First-principles data

| Formula | Symmetry | Case | Functional | Calculated bandgap [eV] |
|---|---|---|---|---|
| Cs1 I4 | P21/c | (001) face, 15.3 Å film | HSE06 | 2.71 |
| Al1 In1 Sr1 Te4 | - | (100)-oriented slab, about 12 Å thick (on the ordered crystal's own axes) | HSE06 | 1.83 |
| As1 Au1 C2 Mn4 | P-6m2 | (11-20) face, 7.4 Å film | HSE12s | 0.00 |
| Se6 Ta1 Ti1 Zr1 | R3 | - | MGGAC | 0.00 |
| Te1 Y5 | P4/mmm | (110) face, 13.4 Å film | LDA | 0.00 |
| As4 Si1 Sn1 Zn2 | I-42m | (100) face, 14.2 Å film | HISS | 0.97 |
| W3MoCr2 | P4/mmm | - | HSE12+SOC | 0.00 |
| Cd1 Hg1 Mg2 Te6 Zn2 | C2 | - | HSE06 | 1.89 |
| Ga1 Ge1 La1 Zn2 | Imm2 | (010) face, 4.3 Å film | r²SCAN+SOC | 0.00 |
| Al2 N6 Sc1 Y3 | C2/m | - | HSE06 | 1.68 |
| SrTl | - | (110) film, about 8 Å thick, with Mg for the outermost Sr | PBEsol | 0.00 |
| Ba8Sr3CaN4Bi4 | I4/mmm | - | PBEsol | 0.00 |